Simulation summary

According to DFT (r2SCAN), Pa₂H₅ (space group Ibam, orthorhombic) has a nearest neighbours (H–H) of 2.11 Å and a nearest neighbours (Pa–H) of 2.28 Å.

At the DFT (r2SCAN) level, Ag₂Cr₂SbS₆ (space group C2/m, monoclinic) shows a theoretical band gap of 0.6 eV.

At the DFT (r2SCAN) level, Rb₂TaPd₃S₆ (space group Fmmm, orthorhombic) shows a formation energy of -1.0 eV per atom.

According to DFT (r2SCAN), La₂Ru₂B₂C (space group C2/m, monoclinic) has an elastic constant (C46) of -1.1 GPa.

According to DFT (r2SCAN), CrCuAl₂ (space group P4/mmm, tetragonal) has a bulk modulus of 106 GPa.

At the DFT (r2SCAN) level, LaTmS3 (space group Pnma) shows a nearest neighbours (Tm–S) of 2.60 Å and a nearest neighbours (La–S) of 2.86 Å.

According to DFT (r2SCAN), Ca₅Pt (space group C2/m, monoclinic) has a formation energy of -0.3 eV per atom.

At the DFT (r2SCAN) level, NiPt (space group I4₁/amd, tetragonal) shows an absorption of a small sphere in water (400 to 700 nm) of 14 μm²/μm³ and an absorption of a small sphere in water (700 to 1350 nm) of 2.9 μm²/μm³.

According to DFT (r2SCAN), CsCr₃Se₃ (space group P6₃/m, hexagonal) has a volume of 26 Å³ per atom.

At the DFT (r2SCAN) level, Mg₆CuAg₅ (space group Cmmm, orthorhombic) shows a volume of 18 Å³ per atom.

According to DFT (r2SCAN), Ba₂CaAu₄Sn₃ (space group P4̄m2, tetragonal) has an absorption of a small sphere in water (400 to 700 nm) of 19 μm²/μm³ and an absorption of a small sphere in water (700 to 1350 nm) of 7.1 μm²/μm³.

According to r²SCAN shifted to the HSE06 gap with spin–orbit coupling, TlH2I (space group Pmmn) has a refractive index at long wavelengths of 2.26, an electronic permittivity of 5.10, a refractive index at 589 nm of 2.45, a birefringence at long wavelengths of 0.203, a birefringence at 589 nm of 0.302 and a Abbe number of 7.6.

At the r²SCAN+rVV10 shifted to the HSE06 gap level, HAsTeO₅ (space group P2₁/c, monoclinic) shows an onset of direct absorption at 1 per μm of 5.01 eV, a theoretical onset above band gap of 0.08 eV, an onset of direct absorption at 10 per μm of 5.28 eV, a direct absorption at 589 nm of 0.00 per μm and an efficiency of an ideal solar cell 0.5 μm thick by direct absorption of 0.0 %.

According to DFT (r2SCAN), AgGa₅Al₂ (space group P1, triclinic) has an elastic constant (C24) of 2.0 GPa, an elastic constant (C25) of -3.4 GPa, an elastic constant (C26) of 10.2 GPa, an elastic constant (C34) of -1.2 GPa, an elastic constant (C35) of -4.0 GPa and an elastic constant (C36) of 4.2 GPa.

According to DFT (r2SCAN), TiNiAl₂ (space group P4/mmm, tetragonal) has a states at the Fermi level of 0.45 per eV per atom.

At the DFT (r2SCAN) level, Ba₂TbSbO₆ (space group Fm3̄m, cubic) shows a mean Bader basin volume (Ba) of 23.0 Å³, a mean Bader basin volume (Tb) of 13.1 Å³, a mean Bader basin volume (Sb) of 8.7 Å³ and a mean Bader basin volume (O) of 13.9 Å³.

According to r²SCAN+rVV10 shifted to the HSE06 gap, Fr₂YbBr₄ (space group I4/mmm, tetragonal) has a refractive index at 589 nm (across c) of 1.74 and a refractive index at 589 nm (along c) of 1.72.

At the r²SCAN+rVV10 level, GaSiS₃ (space group P3̄1m, trigonal) shows an electrons per atom (filled shells, Ga 4s) of 1.0, a band centre from the valence band top (filled shells, Ga 4s) of -6.95 eV, an electrons per atom (filled shells, Ga 4p) of 1.7, an electrons per atom (filled shells, Si 3p) of 2.4, an electrons per atom (filled shells, S 3p) of 4.5 and a band centre from the valence band top (filled shells, S 3p) of -2.88 eV.

At the DFT (r2SCAN) level, GdTiO₃Cl (space group C2/m, monoclinic) shows a mean Bader charge (Gd) of 2.17 e, a mean Bader charge (Ti) of 2.34 e, a mean Bader charge (O) of -1.25 e and a mean Bader charge (Cl) of -0.77 e.

At the DFT (r2SCAN) level, hafnium pyroarsenate (space group P2₁/c, monoclinic) shows a field gradient Vzz (Hf) of 3.46 ×10²¹ V/m², a field gradient's asymmetry (Hf) of 0.61, a quadrupole coupling size (Hf) of 282 MHz and a highest NQR line (Hf) of 58.1 MHz.

At the r²SCAN+U shifted to the HSE06 gap level, Ag₂NiPdF₆ (space group P1̄, triclinic) shows a refractive index at long wavelengths of 1.79, an electronic permittivity of 3.21, a refractive index at 589 nm of 1.84, a birefringence at long wavelengths of 0.066, a birefringence at 589 nm of 0.086 and a Abbe number of 18.

At the DFT (r2SCAN) level, ordered Y₂AgIn₀.₅Al₀.₅ (space group R3̄m, rhombohedral) shows a volume of 25 Å³ per atom.

According to r²SCAN+rVV10, C7H11N3O (space group P21/m) has a field gradient Vzz (O) of 11.1 ×10²¹ V/m², a field gradient's asymmetry (O) of 0.06, a quadrupole coupling size (O) of 6.84 MHz and a highest NQR line (O) of 2.05 MHz.

According to r²SCAN+U, RbAcMo₂O₇ (space group P4/mmm, tetragonal) has a mean electron effective mass of 2.50 electron masses.